Relaxed structures from a DFT study of the reaction H2* → 2 H* on Al-terminated RuAl(100) precovered with 7.4 CH3 per nm²

They can include metastable forms and reference structures, such as a clean host or a free molecule. Learned potentials proposed many of the starting structures, and made any amorphous part.

A slab (Al48C8H24Ru36), relaxed in rev-vdW-DF2 with the first 48 atoms held:
116
Lattice="10.7907 0 0 -4.1503 9.9606 0 0 0 25" pbc="T T F"
Al 0 0 6
Al 4.15 0.83 6
Al 8.3 1.66 6
Al 1.66 2.49 6
Al 5.81 3.32 6
Al -0.83 4.15 6
Al 3.32 4.98 6
Al 7.471 5.81 6
Al 0.83 6.64 6
Al 4.98 7.471 6
Al -1.66 8.3 6
Al 2.49 9.131 6
Ru 2.075 0.415 7.496
Ru 6.225 1.245 7.496
Ru -0.415 2.075 7.496
Ru 3.735 2.905 7.496
Ru 7.886 3.735 7.496
Ru 1.245 4.565 7.496
Ru 5.395 5.395 7.496
Ru -1.245 6.225 7.496
Ru 2.905 7.056 7.496
Ru 7.055 7.886 7.496
Ru 0.415 8.716 7.496
Ru 4.565 9.546 7.496
Al 0 0 8.993
Al 4.15 0.83 8.993
Al 8.3 1.66 8.993
Al 1.66 2.49 8.993
Al 5.81 3.32 8.993
Al -0.83 4.15 8.993
Al 3.32 4.98 8.993
Al 7.471 5.81 8.993
Al 0.83 6.64 8.993
Al 4.98 7.471 8.993
Al -1.66 8.3 8.993
Al 2.49 9.131 8.993
Ru 2.075 0.415 10.489
Ru 6.225 1.245 10.489
Ru -0.415 2.075 10.489
Ru 3.735 2.905 10.489
Ru 7.886 3.735 10.489
Ru 1.245 4.565 10.489
Ru 5.395 5.395 10.489
Ru -1.245 6.225 10.489
Ru 2.905 7.056 10.489
Ru 7.055 7.886 10.489
Ru 0.415 8.716 10.489
Ru 4.565 9.546 10.489
Al 10.774 0.006 11.984
Al 4.125 0.844 11.972
Al 8.32 1.69 11.975
Al 1.681 2.479 11.993
Al 5.822 3.307 11.984
Al -0.829 4.152 12.012
Al 3.308 4.995 11.988
Al 7.452 5.826 11.993
Al 0.81 6.611 11.98
Al 5.003 7.453 11.972
Al -1.642 8.295 11.988
Al 2.488 9.128 11.97
Ru 2.007 0.382 13.53
Ru 6.23 1.228 13.474
Ru -0.349 2.087 13.538
Ru 3.748 2.979 13.523
Ru 7.871 3.8 13.538
Ru 1.256 4.5 13.548
Ru 5.391 5.321 13.53
Ru -1.31 6.211 13.548
Ru 2.899 7.071 13.483
Ru 7.119 7.926 13.523
Ru 0.431 8.716 13.483
Ru 4.547 9.543 13.475
Al 4.118 0.851 14.699
Al 8.322 1.692 14.712
Al 0.807 6.607 14.723
Al 5.011 7.449 14.7
Al 1.739 2.447 15.104
Al 5.832 3.24 15.087
Al -0.835 4.144 15.096
Al 3.304 5.055 15.089
Al 7.399 5.866 15.104
Al -1.586 8.315 15.089
Al 2.491 9.134 15.057
Al 6.558 9.949 15.087
C 5.907 2.836 17.047
C 6.161 9.861 17.048
C 2.049 2.288 17.072
C -0.899 4.051 17.088
C 3.285 5.407 17.058
C 7.128 6.091 17.071
C -1.254 8.434 17.058
C 2.504 9.164 17.05
H 5.49 1.836 17.254
H 3.124 2.146 17.278
H 4.017 6.188 17.327
H 6.59 7.033 17.276
H 5.399 9.091 17.257
H -0.837 9.42 17.329
H 7.243 0.047 17.447
H 9.892 0.855 17.415
H 6.949 2.816 17.411
H 2.295 5.771 17.389
H -0.519 7.677 17.386
H 1.518 1.431 17.507
H -0.453 3.116 17.458
H 8.857 4.094 17.456
H 6.531 5.276 17.501
H 2.936 8.242 17.472
H 1.487 9.256 17.465
H 1.74 3.187 17.624
H -0.351 4.881 17.568
H 8.074 6.142 17.628
H 5.36 3.552 17.677
H 3.519 4.524 17.667
H -2.156 8.289 17.668
H -3.757 9.632 17.675
